First-principles data

At the r²SCAN+rVV10 level, a freestanding (111)-oriented Hf0.5Zr0.5O2 thin film 5 cation layers thick, cut from the ferroelectric orthorhombic Pca2_1 phase (polar axis along c, alternating Hf and Zr planes, 3 H2O adsorbed per 45 Å² surface cell on each side) (remark: not checked against measurements) shows a mean bond distance to the cations for 2-coordinate OH on the negatively polarised face of 2.12 Å, a mean atoms-in-molecules (AIM) charge of OH shared by 2 cations on the negatively poled face of -0.68 e, an average bond length of H2O coordinated to 1 cation on the negatively polarized surface of 2.32 Å and a mean Bader charge of H2O ligands bound to 1 cation on the face at the negative end of the polarization of 0.03 e.